DFT results

A (010)-oriented surface of orthorhombic cadmium stannate (14.9 Å thick) was studied in DFT-PBEsol, where its ionisation energy equals 5.9 eV. A (100)-oriented surface of MgTe3 (space group No. 113) (7.8 Å thick) was studied in DFT-PBEsol (remark: doubtful: the cells may differ in a second way, such as a distortion that only some of them made, so their differences needn't come from the stated change), where its ionisation energy equals 5.1 eV.